{"compound": "CdO", "space_group": "P63/mmc", "system": "(10-11) surface, 8.2 Å film", "method": "HSE06", "ionization potential [eV]": 6.68}
{"compound": "YbRh2", "space_group": "Fd-3m", "system": "Ag substituting for Rh, 1 in 16", "method": "SCAN+rVV10", "remark": "4f moments left out", "density of states within about 0.4 eV of the Fermi level [states/eV per atom]": 0.844, "net spin moment of the cell [μB]": 0.009, "largest spin moment on one atom [μB]": 0.001}
{"compound": "WMo2Ge3Si3", "space_group": "Cm", "system": "neutral Mo vacancy (next to 6 Ge and 4 Si), 27-atom cell, from the pure elements", "method": "PBEsol", "defect formation energy [eV]": 2.89}
{"compound": "OsO2Cl2", "space_group": "I4/mmm", "method": "HSE06+D3(BJ)", "theoretical band gap [eV]": 0.00}